Calculated properties

Compound	Symmetry	Functional	Volume per atom [A^3/atom]
monoclinic Ti2CuAl3	Cm	DFT (PBE)	15
orthorhombic Cd2Zn2SeS3	Fmm2	Stillinger-Weber (force field)	23